## Ru replacing Ti at the (011) twin boundary in C54-phase TiSi2, most stable site, one solute atom per 1.13 nm², with a the shortest axis and c the longest
r2SCAN results
shortest Ru-Si distance from the solute: 2.46 Å
shortest Ru-Ti distance from the solute: 3.19 Å
Bader charge of the Ru solute: -0.71 e
Voronoi volume of the Ru solute: 13.9 Å³